Co₅NiPt₄ in Pmmm, No. 47 by r2SCAN+SOC -> magnetic anisotropy constant K 1.32 MJ/m³, magnetic anisotropy energy (MAE) 0.18 meV per magnetic atom, μ₀H_K 2.9 T, magnetic hardness parameter √(K/(μ₀M_s²)) 1.14, theoretical (BH)_max 255 kJ/m³
CrCoAlB2 in Amm2 by r2SCAN+SOC -> magnetic anisotropy constant K 0.34 MJ/m³, magnetic anisotropy energy (MAE) 0.050 meV per magnetic atom
NbMn₃Rh₄ in P4/mmm, No. 123 by r2SCAN+SOC -> magnetic anisotropy constant K 0.45 MJ/m³, magnetic anisotropy energy (MAE) 0.11 meV per magnetic atom, μ₀H_K 0.80 T, magnetic hardness parameter √(K/(μ₀M_s²)) 0.53, theoretical (BH)_max 399 kJ/m³
NbMoCo6 in P-6m2 by r2SCAN+SOC -> magnetic anisotropy constant K -0.34 MJ/m³, magnetic anisotropy energy (MAE) -0.033 meV per magnetic atom
MnAgZn₂ in P4/mmm, No. 123 by r2SCAN+SOC -> magnetic anisotropy constant K -0.68 MJ/m³, magnetic anisotropy energy (MAE) -0.25 meV per magnetic atom
SrLaY₂Fe in P4/mmm, No. 123 by r2SCAN+SOC -> magnetic anisotropy constant K -0.19 MJ/m³, magnetic anisotropy energy (MAE) -0.21 meV per magnetic atom
V5WRu4 in P4/mmm by r2SCAN+SOC -> magnetic anisotropy constant K 0.025 MJ/m³, magnetic anisotropy energy (MAE) 0.0072 meV per magnetic atom
Co₂Ni₅Pd₄ in C2/m, No. 12 by r2SCAN+SOC -> magnetic anisotropy constant K 0.21 MJ/m³, magnetic anisotropy energy (MAE) 0.025 meV per magnetic atom, μ₀H_K 0.68 T, magnetic hardness parameter √(K/(μ₀M_s²)) 0.66, theoretical (BH)_max 122 kJ/m³
Fe₂AsP in Pmc2₁, No. 26 by r2SCAN+SOC -> magnetic anisotropy constant K 0.20 MJ/m³, magnetic anisotropy energy (MAE) 0.031 meV per magnetic atom
RuPd₂Pt₈ in C2/m, No. 12 by r2SCAN+SOC -> magnetic anisotropy constant K 0.53 MJ/m³, magnetic anisotropy energy (MAE) 0.55 meV per magnetic atom, μ₀H_K 3.8 T, magnetic hardness parameter √(K/(μ₀M_s²)) 2.31, theoretical (BH)_max 25 kJ/m³
BiFeO₃ in Pm, No. 6 by r2SCAN+SOC -> magnetic anisotropy constant K 0.080 MJ/m³, magnetic anisotropy energy (MAE) 0.034 meV per magnetic atom
Fe₃Si₄ in C2/m, No. 12 by r2SCAN+SOC -> magnetic anisotropy constant K 0.11 MJ/m³, magnetic anisotropy energy (MAE) 0.021 meV per magnetic atom